At the DFT (r2SCAN) level, an O atom (bonded to 2 In and 1 Ga; 3.78 Å from the defect) at an O vacancy holding two H (charge +2; as one H on metal and a hydroxyl; the missing O was bonded to 2 In and 2 Ga; nearest metals Ga at 1.7 Å, In at 2.3 Å, In at 2.4 Å, Ga at 2.6 Å and In at 3.5 Å) in amorphous In-Ga-Zn oxide (In:Ga:Zn = 3:2:1) (remark: such values missed their lab check; a learned potential made the glass) shows a C_Q(¹⁷O) of 5.61 MHz and an EFG tensor asymmetry of 0.50.